crystal  case  method  remark  result
bare Mo(110)  one impact of a neutral 25 eV Ar atom, incident along the normal, on a line that passes 1.56 Å from Mo at the top and 1.68 Å from Mo at the top, slab at 0 K, at the moment of the greatest force on the projectile  r2SCAN molecular dynamics  one trajectory, not a mean  force on the projectile 21.6 eV/Å; distance from the projectile to the nearest Mo atom 1.80 Å; depth of the projectile (below the host's highest atom, negative above it) -0.70 Å; kinetic energy of the projectile 9.37 eV
gas-phase dissociation n-C3F7OCF=CF2⁻ → CF2OCFCF2 + C2F5⁻  parent molecule: perfluoro(propyl vinyl ether)  ωB97M-V//ωB97X-D3(BJ)  not checked against measurements  dissociation energy at 0 K 2.44 eV
a free-standing (-201) film of 6 cation layers cut from θ (C2/m) Al2O3  indexed on a 11.8 × 2.9 × 5.6 Å cell, bare  r2SCAN+rVV10  not checked against measurements  mean bond length of O bound to 3 cations (at the surface) 1.80 Å; mean Bader charge of O bound to 3 cations (at the surface) -1.65 e
amorphous SiO2 film surface with an areal OH density of 4.1/nm²  reaction O-H* + Ru(tmm)(CO)3 → O-Ru(CO)3(tmm·H)* (Ru(tmm)(CO)3 = tricarbonyl(trimethylenemethane)ruthenium) at a full inhibitor layer of butyltrihydroxysilane (bound by Si(nBu)(OH)3 + H* → SiC4H11O2* + H2O; 2.8 per nm²), less one molecule per cell,, 1.45 nm² cell, gas at 10 Pa  transition-state theory on optB88-vdW//r2SCAN+rVV10  not checked against measurements; one patch of a glass that a learned potential made; the product can fall back, so it assumes a further step that takes 1 s; the slab has a lower form; with estimated vibrations  log10 of the net rate per site in s⁻¹, ignoring competing reactions (150 °C) -4.7; log10 of the net rate per site in s⁻¹, ignoring competing reactions (250 °C) -6.6; log10 of the net rate per site in s⁻¹, ignoring competing reactions (350 °C) -7.8
MoO2(NH2)Cl_ads → MoO2Cl_ads + NH2_ads on Mo2N(001) (β phase, Mo/N surface termination)  -  rev-vdW-DF2  this method puts whole depositions too far uphill  reaction energy (each species adsorbed separately) 0.79 eV
Sn(NMe2)4 adsorbed on 4H-SiC(0001), with one OH on each top Si atom  coverage 1.02 per nm², intact  ωB97M-V//r2SCAN+rVV10  not checked against measurements; an idealized termination  adsorption energy (negative if bound) -0.97 eV
freestanding Hf0.5Zr0.5O2 membrane with (111) faces and 5 cation layers, derived from the monoclinic P21/c polymorph  Hf and Zr in alternate planes, with 1 HF taken up on each face per 49 Å² cell  r2SCAN on r2SCAN+rVV10 geometries  not checked against measurements; sensitive to the arrangement of H  magnitude of the difference between its faces' vacuum levels 0.02 eV
adsorbed Mo(CO)6 on a bare monoclinic HfO2 (-111) surface  coverage 0.76 per nm², intact  HSE06-D3//r2SCAN+rVV10  not checked against measurements  adsorption energy (negative if bound) -1.61 eV